Simulation summary

H-terminated Si(100)-(2×1) with one H per dimer atom, reaction Si-H* + AlMeCl2 → Si-AlCl2* + CH4 (ligand exchange on a hydrogen-ended surface), 1.18 nm² supercell by HSE06-D3(BJ)//r2SCAN+rVV10 (remark: its k-points omit Γ, so the gap may be too wide) -> lowest unoccupied level of the slab (after the step, with any gaseous product gone, relative to vacuum) -3.74 eV
Rh (Fm3̄m), cleavage through a sheet of interstitial O in the (111) plane, Γ_O = 4.0 nm⁻² (1 per 4 primitive 2D cells), cell charge q = 0, cleavage between atomic planes spaced by 2.19 Å, pre-cleavage state with O in the host by DFT-r2SCAN (remark: r2SCAN probably overstates the clean faces' magnetism) -> Bader charge of O -0.87 e, shortest O-Rh distance 1.893 Å, expansion normal to the sheet 0.37 Å
HfO2 (Pca21), Si on Hf's site next to interstitial O, charge -1, spin 1/2, about C1 symmetry, nucleus: Hf with 8 O at 2.08 to 2.36 Å, 2.13 Å from the atom with the most spin by DD-PBE0 on HSE06 geometries (remark: this charge is never the stable one; the electron may be partly the host's own; the isotropic part lacks core polarization) -> isotropic ¹⁷⁷Hf hyperfine coupling a -18.2 MHz, axial ¹⁷⁷Hf hyperfine coupling b (A∥ = a + 2b) -0.60 MHz
aqueous reduction [Cu(H₃SiO₄)₂(H₂O)₄] + e⁻ → [Cu(H₃SiO₄)₂]⁻ + 4 H₂O, ligand, in any protonation state: silicate by LC-ωPBE-D3(BJ)/SMD//B3LYP-D4 with no outer waters and a literature proton hydration energy (remark: the same calculation in ωB97M-V/SMD missed its lab check; the method's mean absolute error on like measurements is 0.44 V) -> standard reduction potential vs SHE 0.80 V
a-InGaZnO (In:Ga:Zn = 1:4:1), O atom (neighbours Ga at 1.84 Å (which has 4 O), Ga at 1.88 Å (5 O), Zn at 1.94 Å (5 O); 2.48 Å from the defect) at interstitial H (charge -1; as H on metal; nearest metals Ga at 1.7 Å, Ga at 1.8 Å, Ga at 2.7 Å, Ga at 2.9 Å and Zn at 3.2 Å) by DFT-r2SCAN (remark: not checked against measurements; a learned potential made the glass; usually not the lowest form at this charge; without the cell's charged background, about 0.2 eV higher per unit of positive charge; with the core hole its sign may differ) -> initial-state O 1s binding-energy shift (relative to its element's mean in the defect-free film) -1.16 eV, initial-state O 1s binding-energy shift (relative to the same atom without the defect) -0.65 eV
bare Pd(111) surface, C atom (bonded to H and 2 O) of intact adsorbed HCOOH, 0.95 nm⁻² coverage by r2SCAN+rVV10 -> bond length C-H 1.10 Å, shortest bond length C-O 1.22 Å, longest bond length C-O 1.30 Å, height above the adsorbate-free surface's top heavy atom 3.1 Å
hydroxylated (1̄11) face of monoclinic-phase ZrO₂ bearing 4.5 bridging OH groups per square nanometer, Al atom (bonded to 2 C and Cl, and to 2 O of the surface) of intact adsorbed AlMe2Cl, 0.75 nm⁻² coverage by r2SCAN on r2SCAN+rVV10 geometries (remark: partly dissociated, with a bond stretched by over 18%; a bond of the surface opens) -> Bader charge of Al (ground state) 2.37 e, Bader charge of Al (with the core hole, counting its charge) 2.52 e, adsorbate's gain of Bader electrons with the core hole (which overstates the charge transfer) 0.26
cubic BN, Cl on the N site, electrically neutral by HSE06 (partly with r2SCAN force constants) + T-matrix (remark: not checked against measurements; from a small supercell, whose images affect the defect strongly) -> lowest resonant phonon-scattering frequency (sharp or broad, from the scattering phase shifts) 11 THz
bare Mo(110), band of the umbrella of CH3 bonded to Si (one mode per cell) at the reacting site after the step SiHMe3 → SiMe3* + H*, 1.1 nm² cell by DFT-PBEsol (remark: not checked against measurements; the product may have lower forms) -> infrared intensity (per cell, field normal to the surface) 2.4 km/mol
amorphous In-Zn mixed oxide with a molar In-to-Zn ratio of 2:1, In atom (bonded to 5 O; to 6 O without the defect; 2.44 Å from the defect) at an O vacancy holding two H (charge 0; as two H on metals; the missing O was bonded to 3 In and 1 Zn; nearest metals In at 2.0 Å, In at 2.1 Å, In at 2.4 Å, Zn at 2.7 Å and In at 3.3 Å) by HSE06 on r2SCAN geometries (remark: such values missed their lab check, which had only other elements; a learned potential made the glass) -> quadrupole coupling C_Q of ¹¹⁵In 260 MHz
interstitially incorporated Y in H-containing amorphous SiBCN (8% H), net charge +1, Fermi energy at midgap, cell average over ground-state sites by HSE06 on r2SCAN geometries (remark: not checked against measurements; the glass is a bond-switching model; the guest binds to a flaw of the glass in some cells; the glass settled further in some cells) -> solution energy (against a free Y atom) -7.64 eV
interstitial H in amorphous In-W oxide (In:W = 14:1), 156-atom sample no. 2 by HSE06 (relaxed in HSE06) (remark: a learned potential made the glass; the activation energy is too high, to judge by measurements on In-Ga-Zn oxides) -> long-range migration barrier from the deepest site (charge +1) 1.06 eV
Ru(0001)-p(2×2)-O (θ = 1/4, hcp sites), C atom (bonded to N and 3 C; one of 2 alike) of intact adsorbed SiH2(NHtBu)2, 0.57 nm⁻² coverage by RPBE ΔSCF on r2SCAN+rVV10 geometries (remark: its lab check passed, but had no case like this; at best metastable, as a reacted form is lower) -> core-level C 1s binding energy (from the Fermi level, calibrated to one measured line) 285.81 eV
bare bixbyite In2O3(111), surface O atom (bonded to In, and to Ta of the adsorbate; 1.0 Å above the adsorbate-free surface's top heavy atom) beside reacted TaCl5 (split into Cl4Ta (on In and O) and Cl (on In)), coverage 0.56 per nm² by r2SCAN on r2SCAN+rVV10 geometries (remark: other products may be lower) -> Bader charge of O (ground state) -1.03 e, Bader charge of O (with the core hole, counting its charge) -0.65 e
YAG (Y₃Al₅O₁₂), Ca on the Al site, Wyckoff 16a site, 6-fold coordinated by O, mean neighbour distance 1.92 Å by r2SCAN with HSE06 band edges + a polaron self-interaction correction (remark: a charge may not be stable; this method missed its lab check on levels) -> zero phonon line (electron capture at charge 0) 5.04 eV, relaxation energy (electron capture at charge 0) 1.38 eV, mean phonon energy (electron capture at charge 0) 64 meV, lower bound on the Huang Rhys factor (electron capture at charge 0) 21.6, classical barrier to nonradiative capture (electron capture at charge 0) 2.43 eV, emission width at 300 K (electron capture at charge 0) 0.76 eV
amorphous InGaZnO4 (cooled at 270 K/ps), hydroxyl's O at interstitial H (charge +1) by r2SCAN with a full core hole (remark: such values missed their lab check; a learned potential made the glass; some sites include a lasting rearrangement of the glass) -> centroid of the O K-edge absorption (over 528 to 548 eV, with 1 eV broadening, calibrated to ZnO's measured peak, mean over the 7 sites where it's bonded to 2 In and 1 Zn) 539.26 eV, centroid of the O K-edge absorption (over 528 to 548 eV, with 1 eV broadening, calibrated to ZnO's measured peak, mean over the 4 sites where it's bonded to 1 In and 1 Ga) 539.33 eV, centroid of the O K-edge absorption (over 528 to 548 eV, with 1 eV broadening, calibrated to ZnO's measured peak, mean over the 6 sites where it's bonded to 1 In, 1 Ga and 1 Zn) 539.61 eV, centroid of the O K-edge absorption (over 528 to 548 eV, with 1 eV broadening, calibrated to ZnO's measured peak, mean over the 6 sites where it's bonded to 1 In and 2 Zn) 539.39 eV, shift of the onset of the O K-edge absorption (relative to the same atom without the defect, mean over 36 sites) 1.88 eV, shift of the onset of the O K-edge absorption (relative to the same atom without the defect, lowest of 36 sites) 1.22 eV
Sn diffusion along the coincidence interface between Cu (111) and the (0001) face of β-Si₃N₄, 9:1 lattice match, 0° rotation, strains of -0.3% and -0.3% in Si₃N₄ by DFT-PBEsol (remark: the same calculation in r2SCAN missed its lab check; an idealized interface) -> segregation energy from its most stable site in bulk Cu (negative if bound) -0.45 eV
antipolar orthorhombic (Pbca) HfO2 with Y on 12.5% of the cation sites and compensating vacancies on 3.12% of the O sites, with the dopants clustered on neighbouring sites, Hf₂₈Y₄O₆₂ supercell, cell shape and volume relaxed to zero stress by HSE06 on r2SCAN+rVV10 geometries (remark: not checked against measurements) -> energy relative to the polar Pca21 phase -12.0 meV per formula unit
rutile-phase TiO₂ containing 1 W in place of Ti and 2 N in place of O per 16 formula units, putative ground state (lowest found), stress-free, Fmm2, ideal rutile cell axes a ≤ b, single domain at 0 K, constant-strain (clamped) response by DFT-PBEsol (remark: the same calculation in r2SCAN+rVV10 missed its lab check; the cell is polar, so this may be a frozen ferroelectric's response; undoped rutile TiO2 comes out much too soft) -> permittivity between fields of ±1 MV/cm (along b) 232, polarization induced by 1 MV/cm (along b) 20.48 μC/cm², energy density stored at 1 MV/cm (along b) 8.97 J/cm³
reaction Si2Cl6* → 2 SiCl3* on Co/Si-terminated CoSi(100) precovered with 1.9 (Cp) per nm², surface cell area 1.56 nm² by r2SCAN+rVV10//rev-vdW-DF2 (remark: the same calculation in rev-vdW-DF2 missed its lab check on clean surfaces' barriers; the barrier may be far too high, as the path may not begin at the reactant's lowest pose; the slab's lower magnetic state isn't used) -> activation barrier from the adsorbed reactant 1.51 eV, energy of the transition state relative to the gas-phase reactant -0.47 eV
alpha-cristobalite SiO₂ (101) surface carrying 4.9 × 10¹⁴ single silanols/cm², band of the bend of OH bonded to Zn (one mode per cell) at the reacting site before the step Zn-O-H* + Hf(NMe2)4 → Zn-O-Hf(NMe2)3* + HNMe2 (earlier: ZnMe2 binds at O-H and loses Me as CH4, then H2O replaces the grafted group's Me with OH, releasing CH4), cell area 1.6 nm² by r2SCAN+rVV10 (remark: not checked against measurements) -> infrared intensity (per cell, field normal to the surface) 22 km/mol
C_Si at the coincidence-site interface between C54 TiSi₂(001) and TiN(111) terminated by N, substituting on the most compressed Si site, one solute atom per 1.38 nm², matched at 7:19 surface cells, rotated by 4.2°, TiN strained by -3.1% and -3.6%, with a the shortest axis and c the longest by DFT-r2SCAN (remark: not checked against measurements; an idealized interface, with no sites tried inside the TiN) -> segregation energy from its most stable form, off the lattice sites beside an empty Si site, in bulk TiSi2 (negative if bound) -1.43 eV
4H-SiC (P63mc), Sc on Si's site next to interstitial F, 4H polytype, charge -2, Cs symmetry, local vibrational mode: the highest of 4, mostly of atoms other than the defect's F by DFT-r2SCAN -> harmonic wavenumber 1056 cm-1, harmonic wavenumber (¹³C in place of ¹²C at a C 2.24 Å from the defect's F) 1022 cm-1
slab of Ge(111) whose top-layer atoms are each capped with one H, etch step (*Ge)SiBr3 + HF(g) + H2O(g) → *GeH + H2O(g) + SiBr3F(g) (HF breaking the last Si-Ge back bond, with H2O as the proton's relay), 1.25 nm² surface cell by HSE06-D3(BJ)//r2SCAN+rVV10 (remark: its k-points omit Γ, so the gap may be too wide) -> calculated gap of the thin slab with its surface states (before the step) 1.82 eV, highest occupied level of the slab (before the step, relative to vacuum) -5.16 eV, lowest unoccupied level of the slab (before the step, relative to vacuum) -3.34 eV, calculated gap of the thin slab with its surface states (after the step, with any gaseous product gone) 1.82 eV, highest occupied level of the slab (after the step, with any gaseous product gone, relative to vacuum) -4.86 eV, lowest unoccupied level of the slab (after the step, with any gaseous product gone, relative to vacuum) -3.04 eV